[LAK on r²SCAN geometries] a-InGaZnO₄ (cooling rate 270 K/ps), In atom (bonded to 6 O; 3.76 Å from the defect) at an O vacancy holding one H (charge +1; as H on metal; the missing O was bonded to 2 In and 2 Zn; nearest metals In at 1.9 Å, In at 2.4 Å, Zn at 2.8 Å, Zn at 2.8 Å and Zn at 3.0 Å) (remark: such values missed their lab check, which had only other elements; a learned potential made the glass; the sign means little, as η is near 1): ¹¹⁵In quadrupolar coupling constant C_Q = 230 MHz
[r²SCAN with semicore states] a-InGaZnO (In:Ga:Zn = 3:1:2), In atom (bonded to 4 O at 1.99 to 2.05 Å), defect-free, melt-quenched sample 5 (remark: such values missed their lab check, which had only other elements; a learned potential made the glass): ¹¹⁵In quadrupolar coupling constant C_Q = 158 MHz
[LAK on r²SCAN geometries] amorphous In2O3, In atom (bonded to 6 O; 2.79 Å from the defect) at interstitial H (charge -1; as a hydroxyl; nearest metals In at 2.6 Å, In at 2.7 Å, In at 2.8 Å, In at 2.9 Å and In at 2.9 Å) (remark: such values missed their lab check, which had only other elements; a learned potential made the glass; it may ionize in a larger cell; metals trap two of the electrons, and in HSE06 such forms are almost never as stable as charge +1; includes a lasting rearrangement of the glass): ¹¹⁵In quadrupolar coupling constant C_Q = 177 MHz
[r2SCAN meta-GGA] a-In-Ga-O (cation ratio In:Ga = 3:1), In atom (with a share of the trapped electrons; neighbours O at 2.10, 2.24, 2.28, 2.31 and 2.35 Å; nearest metal Ga at 2.83 Å; 1.9 Å from the defect) at an O vacancy (charge 0; the missing O was bonded to 2 In and 2 Ga; nearest metals Ga at 1.8 Å, In at 1.9 Å, Ga at 2.2 Å, In at 2.7 Å and Ga at 3.3 Å) (remark: such values missed their lab check, which had only other elements; a learned potential made the glass; it may ionize in a larger cell): ¹¹⁵In quadrupolar coupling constant C_Q = 161 MHz, η_Q = 0.57
[LAK on r²SCAN geometries] a-InGaZnO (In:Ga:Zn = 3:1:1), In atom (bonded to 5 O; 2.47 Å from the defect) at an O vacancy holding two H (charge +2; as one H on metal and a hydroxyl; the missing O was bonded to 2 In and 2 Zn; nearest metals In at 2.0 Å, Zn at 2.2 Å, In at 2.4 Å, Zn at 2.7 Å and Zn at 3.1 Å) (remark: such values missed their lab check, which had only other elements; a learned potential made the glass): ¹¹⁵In quadrupolar coupling constant C_Q = -116 MHz
[HSE06 on r²SCAN geometries] a-In-Ga-O (cation ratio In:Ga = 1:1), In atom (bonded to 6 O; 3.28 Å from the defect) at interstitial H (charge -1; as a hydroxyl; nearest metals In at 2.4 Å, Ga at 2.5 Å, In at 2.5 Å, In at 2.7 Å and Ga at 3.0 Å) (remark: such values missed their lab check, which had only other elements; a learned potential made the glass; metals trap two of the electrons, and in HSE06 such forms are almost never as stable as charge +1; includes a lasting rearrangement of the glass): ¹¹⁵In quadrupolar coupling constant C_Q = -334 MHz
[r²SCAN with semicore states] a-InGaZnO (In:Ga:Zn = 2:1:1), In atom (bonded to 6 O at 2.06 to 2.61 Å), defect-free, melt-quenched sample 3 (remark: such values missed their lab check, which had only other elements; a learned potential made the glass): ¹¹⁵In quadrupolar coupling constant C_Q = 336 MHz
[r2SCAN meta-GGA] a-InGaZnO (In:Ga:Zn = 4:2:3), In atom (bonded to 6 O; to 5 O without the defect; 2.81 Å from the defect) at interstitial H (charge -1; as a hydroxyl; nearest metals Zn at 2.7 Å, Ga at 2.7 Å, Zn at 2.7 Å, In at 2.8 Å and In at 3.0 Å) (remark: such values missed their lab check, which had only other elements; a learned potential made the glass; metals trap two of the electrons, and in HSE06 such forms are almost never as stable as charge +1; includes a lasting rearrangement of the glass; the sign means little, as η is near 1): ¹¹⁵In quadrupolar coupling constant C_Q = 134 MHz, η_Q = 1